1. fluorinated bixbyite In2O3(111), with 3.4 F per nm², ligand transfer F* + GaCl3 → Cl* + GaFCl2, which hands Cl to a top In atom (originally bonded to 3 O and 3 F), 1.78 nm² cell: ωB97M-V//r2SCAN+rVV10 (remark: not checked against measurements) energy of the most strongly bound state found (relative to the separated reactants) -2.53 eV, reaction energy (from the most strongly bound state found to the separated products) 2.47 eV
2. reaction CoCp(CO)2* + O* → Co(CO)2* + cyclo[CH(O)CHCHCHCH]* on Co(0001): RPBE//rev-vdW-DF2 (remark: this method puts whole depositions too far uphill) reaction energy (each species adsorbed separately) 1.34 eV